DFT results

Calculations on a surface Co atom (bonded to 9 Co, and to Cl and Hf of the adsorbate; 0.1 Å above the adsorbate-free surface's top heavy atom) beside the adsorbed product of the step HfCl4 → HfCl3* + Cl* on bare Co(0001) (coverage 1.19 per nm²) with RPBE ΔSCF on r2SCAN+rVV10 geometries (remark: its lab check passed, but had no case like this; its calibration, in a metal, may not carry over; the product may have lower forms; about the mean of a spin-split line) yield a Co 2p3/2 BE (vs. EF, one-point calibration to experiment) of 778.12 eV.
With HSE06-D3(BJ)//r2SCAN+rVV10, we obtain for the reaction O-[C3H9Si]* + HfCpCl3 → O-Hf(C5H5)Cl2* + [C3H9Si]Cl (HfCpCl3 = trichloro(cyclopentadienyl)hafnium) at a full inhibitor layer of (dimethylamino)trimethylsilane (bound by SiMe3(NMe2) + H* → SiC3H9* + C2H7N; 2.5 per nm²) on a-HfO2 slab with 6.7 surface OH per nm² (1.19 nm² cell) (remark: not checked against measurements; from a constrained structure, not a true saddle; one patch of a glass that a learned potential made; the products lie above the transition state) a TS energy relative to separated reactants of -0.25 eV.
Calculations on the band of the umbrella of SiH3 bonded to Si (one mode per cell) at the reacting site after the step SiH4(g) → SiH3* + H* (at two bonded surface atoms (bare Si and bare Si)) on otherwise H-covered Si(110) (1.3 nm² cell) with DFT-PBEsol (remark: the product may have lower forms) yield a harmonic wavenumber of 806 cm^-1.
With DFT (LDA), we obtain for perovskite CaTiO3 with 2 Al substituting for Ti and 1 O vacancy per 8 formula units (lowest arrangement found, stress-free, space group P1, pseudocubic axes a ≤ b ≤ c, single domain at 0 K and fixed strain) (remark: the same calculation in r2SCAN+rVV10 missed its lab check; the cell is polar, so this may be a frozen ferroelectric's response; r2SCAN+rVV10 overestimates undoped CaTiO3's permittivity) a static relative permittivity εr (lowest principal value) of 50.5, a median eigenvalue of the static permittivity tensor εs of 62.5 and a largest eigenvalue of the static dielectric tensor of 149.
With binary-encounter-Bethe (BEB) theory on Hartree-Fock orbitals with an ωB97M-V threshold, we obtain for gaseous SeCl (name: selenium monochloride) (remark: not checked against measurements) a total electron ionization (EI) cross-section maximum of 7.18 Å² and an electron energy E_max at peak ionization cross section of 64 eV.
Calculations on scission of surface-bound CH2C(C)C into surface-bound CH2CC and a carbon adatom on Ru(0001) with rev-vdW-DF2 (remark: this method missed its lab check) yield an energy barrier for the surface reaction from the adsorbed initial state of 0.50 eV.
With DD-RSH-CAM, we obtain for yttrium-site titanium (Ti_Y) in trigonal yttrium oxide fluoride (remark: this method missed its lab check) a highest stable defect charge state of 1 e and a lowest stable charge state of -1 e.
Calculations on an O atom (neighbours Ga at 1.88 Å (which has 4 O), Ga at 1.91 Å (6 O), Zn at 1.94 Å (4 O); 2.53 Å from the defect) at interstitial H (charge -1; as H on metal; nearest metals Ga at 1.5 Å, Ga at 2.0 Å, Ga at 3.2 Å, Zn at 3.3 Å and Ga at 3.6 Å) in amorphous gallium-zinc oxide (5:1 Ga:Zn) with HSE06 ΔSCF on r2SCAN geometries (remark: not checked against measurements; a learned potential made the glass; usually not the lowest form at this charge; includes a lasting rearrangement of the glass; without the cell's charged background, about 0.2 eV higher per unit of positive charge) yield a XPS chemical shift ΔEb of the O 1s level relative to its mean in the defect-free film of -0.90 eV.